1. CdHgSSe in P3m1: RPBE+U (remark: without LO-TO splitting) highest Γ-point phonon frequency 226 cm⁻¹
2. InCuO in P2/c, monoclinic, uniaxially strained by +1.5% along [100]: MACE-MPA-0 (machine-learned potential) (remark: doubtful: it relaxed to a cell whose proportions differ from the given one's by over 8%) total energy per atom referenced to zero strain 0.273 meV per atom, σ_uniaxial (tensile > 0) 0.320 GPa
3. CaCuSe2 in P4/mmm: SevenNet-0 (machine-learned potential) arithmetic mean of the Voigt and Reuss shear moduli 9.76 GPa, Hill-averaged Young's modulus 27.47 GPa, single-crystal elastic constant C11 106.8 GPa, single-crystal elastic constant C12 62.55 GPa, single-crystal elastic constant C13 23.04 GPa, single-crystal elastic constant C33 56.66 GPa
4. Zr2SbAs3S12 in Pm: r²SCAN avg. NN distance at the Sb site (3 neighbors) 2.326 angstrom
5. Fe in I4/mmm, tetragonal, uniaxially strained by -0.8% along [100]: GGA-PBE density of states within about 0.4 eV of the Fermi energy 1.261 states/eV per atom, maximum atom-resolved spin moment 1.563 μB, total energy per atom referenced to zero strain 1.111 meV per atom, σ_uniaxial (tensile > 0) -4.230 GPa; vs measured: unstrained Fe (γ (fcc), Fm-3m): ordered moment = 0.7 μB (for Fe, approximate, metastable γ-Fe at low temperature)
6. Hf2ZrSe3Te3 in P3m1, -0.5% biaxial strain in the (0001) plane: r²SCAN+rVV10 density of states within about 0.2 eV of the Fermi energy 0.181 states/eV per atom
7. Au₂AgSn in P6̄m2, hexagonal: SevenNet-l3i5 (machine-learned potential) single-crystal elastic constant C44 10.13 GPa, Poisson's ratio (Hill) 0.479
8. Ti2C in Fd-3m, +1.6% biaxial strain in the (110) plane: PW91 density of states within about 0.4 eV of the Fermi energy 0.543 states/eV per atom